Simulation summary

[r2SCAN+SOC] In4SiS4 (Cc, No. 9), conduction electrons (remark: The undoped crystal's own electrons and holes change the coefficient by 10 μV/K or more up to 10¹⁸ per cm³ at 900 K, and the second set's often at heavier doping and lower temperature too. Those values hang on the gap, and on giving electrons and holes the same relaxation time. r2SCAN usually makes a gap too narrow. HSE06 gives these bands a gap of 1.18 eV): Seebeck coefficient at 300 K (doping 1e+18 per cm³) = -559 μV/K, Seebeck coefficient at 300 K (doping 1e+19 per cm³) = -363 μV/K, Seebeck coefficient at 300 K (doping 1e+20 per cm³) = -184 μV/K, Seebeck coefficient at 300 K (doping 1e+21 per cm³) = -49 μV/K
[r2SCAN+rVV10] YAsS4 (P-1, No. 2), at 600 K: lattice thermal conductivity within one 100 nm grain (a) = 1.5 W/(m K), lattice thermal conductivity within one 100 nm grain (b) = 1.1 W/(m K), lattice thermal conductivity within one 100 nm grain (c) = 0.42 W/(m K)